{"compound": "an As dangling bond (backed by one As, one Ga and one In) with Se in place of the As near the interface of Al2O3 on As-terminated In0.5Ga0.5As(001)", "system": "1.3 Å into the In0.5Ga0.5As from interface 2, the lower As-terminated (001) face of In0.5Ga0.5As against Al2O3", "method": "HSE06", "remark": "one site in one model; one charge is only metastable; this method missed its lab check", "(0/-1) charge transition level above the VBM of In0.5Ga0.5As [eV]": 0.94, "(0/-2) charge transition level above the VBM of In0.5Ga0.5As [eV]": 0.82, "(-1/-2) charge transition level above the VBM of In0.5Ga0.5As [eV]": 0.71}
{"compound": "an N vacancy with added H near the interface of SiO2 on the polar faces of GaN", "system": "1.3 Å into the GaN from interface 1, the Ga face, (0001), of GaN against SiO2", "method": "HSE06", "remark": "one site in one model; shallow levels aren't counted; the passivant doesn't stay bonded at the defect; includes a wider rearrangement of the stack; its depth differs with its charge", "stable charge state q at EF = EV (GaN) [e]": 4, "lowest-energy charge state with the Fermi level at the GaN CBM [e]": 0.00}
{"compound": "silicon vacancy close to the Si(001)/Si4O5N2 interface", "system": "1.0 Å deep in Si, measured from interface 1", "method": "r²SCAN", "remark": "one site in one model; shallow levels aren't counted", "equilibrium charge state at EF = E_VBM of Si [e]": 1, "thermodynamically stable charge state for EF at the Si CBM [e]": 0.00}
{"compound": "intermediate complex on the reactant side of the transition state for the gas-phase insertion HfI4 + SiF2 → Hf(SiF2I)I3", "system": "S = 0", "method": "PBE0-D3(BJ)//ωB97X-D3(BJ)", "remark": "not checked against measurements", "ΔH_298 with respect to the isolated reactants [kJ mol⁻¹]": -35.8}
{"compound": "W diffusion along the Σ7 (0001) twist grain boundary in hcp Ru", "method": "r²SCAN", "remark": "this method missed its lab check", "W_Ru–V_Ru pair migration barrier along [3-1-20] [eV]": 1.67, "W_Ru–V_Ru pair migration barrier along [-15-40] [eV]": 1.67}
{"compound": "NH2- and H-passivated Si(100)-2×1 (one of each per dimer, NH2 lining one side of the row and H the other)", "system": "Al atom (bonded to 3 C, and to N of the surface) of intact adsorbed AlEt3, adsorbed at a surface density of 0.85 × 10¹⁴ per cm²", "method": "PBEsol ΔSCF on r2SCAN+rVV10 geometries", "remark": "its lab check passed, but had no case like this; its calibration, in a metal, may not carry over", "Al 2p3/2 binding energy (referenced to the vacuum level of the adsorbate-free surface, calibrated to one measured line) [eV]": 75.96}
{"compound": "first transition state in the aqueous oxidation of the Si-As bond of SiH2(OH)-AsH2 (a cluster model of arsenic-doped silicon) by H2SO5", "system": "3 further explicit waters, etchant at 1 mol/L, its parts already together, multistep oxidation; at this point: As-O forms and O-O breaks", "method": "ωB97M-V/SMD//B3LYP-D4", "WBI of the Si–As bond to the leaving group": 0.94, "q_IAO(central Si) [e]": 0.98, "IAO partial charge of the leaving arsenic atom [e]": 0.03}
{"compound": "low-k organosilicate cluster model Si(CH3)2O(SiH2O) (ring), Si-O bond of Si(CH3)2-O, aqueous cleavage by OH⁻", "system": "adduct-free direct pathway, 1 M etchant, 3 added explicit waters", "method": "DLPNO-CCSD(T)/CBS//B3LYP-D4 plus ωB97M-V/SMD solvation", "remark": "this method missed its lab check; the change with temperature is unreliable", "log10 k (Eyring, per bond, k in s⁻¹, 80 °C, 1 M etchant)": 5.5}
{"compound": "adsorbate-free Mo(110)", "system": "surface Mo atom (bonded to 10 Mo, and to C of the adsorbate; 0.1 Å above the adsorbate-free surface's top heavy atom; one of 2 alike) beside intact adsorbed C2H2, adsorbed at a surface density of 0.89 × 10¹⁴ per cm²", "method": "r2SCAN+rVV10", "min. Mo-Mo bond distance [angstrom]": 2.69, "Mo-Mo bond length (max) [angstrom]": 3.14, "Mo–C bond length to the adsorbate [angstrom]": 2.15}
{"compound": "migration of the F atom deeper into Ti at its (0001) surface", "system": "F coverage 1.9 atoms/nm², from the most stable surface site to the most stable subsurface site up to 2.15 Å deep", "method": "BEEF-vdW on rescaled rev-vdW-DF2 geometries", "remark": "not checked against measurements; magnetic, but relaxed without spin", "overall barrier height excluding zero-point energy [eV]": 2.82}
{"compound": "PtSSe on PtSe2 with the Se plane at the interface (Se-Pt-S upward), sliding from AbC AcB to AbC BaC stacking", "system": "stacking notation starts at the bottom, capitals mark anions, common in-plane lattice imposed on the layers", "method": "r2SCAN+rVV10", "remark": "not checked against measurements", "in-plane lattice parameter a [angstrom]": 3.646, "biaxial strain in the PtSe2 layer [%]": -1.12, "ε_biax of the PtSSe (Se-Pt-S from the bottom) layer [%]": 1.09, "magnitude of the electrostatic potential step across a lone PtSSe layer on this lattice [V]": 0.736, "change in the electrostatic potential rise from the vacuum below to the vacuum above [mV]": -157.7, "switchable 2D polarization (half the absolute change in out-of-plane dipole moment per unit area) [pC/m]": 0.698}
{"compound": "alpha-cristobalite SiO2 (101) surface carrying 4.9 × 10¹⁴ single silanols/cm²", "system": "band of the wag of CH2 bonded to C and N (mixed with the twist of CH2 bonded to C and N; 2 modes per cell) at the reacting site after the step O-SiMe3* + SiH2(NEt2)2 → O-SiH2(NEt2)* + SiMe3(NEt2) (earlier: SiMe3(NMe2) binds at O-H and loses NMe2 as HNMe2), 1.6 nm² per periodic cell", "method": "PBEsol", "remark": "not checked against measurements; the product may have lower forms; rough, from few k-points", "in-plane infrared intensity Ix + Iy per cell [km/mol]": 3.1}